First-principles data

DFT-LDA gives tetragonal TiSi3O8 (#81) a SiO2–TiO2 mixing energy (I-42d endmembers as reference) of 15.54 meV atom⁻¹.